Simulation summary

At the GGA-PBEsol level, a thin (110)-oriented layer of Ti4RhAg (about 8 Å thick, with iridium in place of the outermost rhodium) shows a work function φ of 4.08 eV.
At the DFT-LDA level, the hexagonal Sc3Zr(11-20) surface [P-6m2] (slab thickness = 9.8 Å) (remark: doubtful: it includes the strain energy of another functional's geometry) shows a surface formation energy of 1.51 J/m^2.
At the DD-PBE0 level, cubic Zn2TiO4 [Fd-3m] shows a theoretical largest gap near EF of 5.576 eV and a theoretical energy separation between the highest filled and lowest empty states of 5.576 eV. As measured, it has an optical gap of 3.56 eV (cubic inverse spinel, direct Tauc plot, phase assigned within multiphase powder, diffuse reflectance Tauc plot).
According to HSEsol, the monoclinic Hf5CN4(100) surface [C2/m] (slab thickness = 13.9 Å) has a N(E) within ~0.2 eV of EF of 0.209 states/eV per atom.
At the r2SCAN+rVV10+SOC level, a neutral Mg-on-Sr antisite in orthorhombic SrMg4Zn [Pmma] (48-atom simulation cell) shows a N(E) within ~0.4 eV of EF of 0.443 states/eV per atom.
At the r2SCAN+rVV10 level, the tetragonal Cr2TeO6(001) surface [P4_2/mnm] (slab thickness = 13.7 Å) shows a conduction band minimum below the vacuum level of 6.01 eV.
At the HSE12 level, tetragonal RuPtNi3Al5 [P4mm] shows a theoretical electronic band gap of 0.00 eV.
At the PBEsol+DMFT level, the neutral Mn vacancy in cubic LiCu3MnSe4 [P-43m] (36-atom simulation cell) (remark: doubtful: differences from other cells or methods may come from unequal k-meshes, smearings or other settings) shows a long-time d-shell moment in the paramagnet (maximum over sites) of 3.232 Bohr magnetons and a maximum equal-time d-shell moment of 3.511 Bohr magnetons.